Simulation summary

[one-shot HSE06 on r2SCAN+rVV10 orbitals and geometries] a free-standing (112) film of 8 cation layers cut from tetragonal (P42/nmc) ZrO2, indexed on a 3.6 × 3.6 × 5.2 Å cell, with 3 × (O replaced by 2 F) on each face per 37 Å² cell (remark: not checked against measurements; it may have no barrier to the lower form; only metastable; the k-mesh can miss a band edge): ionisation energy (mean of both faces) = 10.57 eV, electron affinity (mean of both faces) = 4.54 eV, theoretical band gap (counting any surface states) = 6.03 eV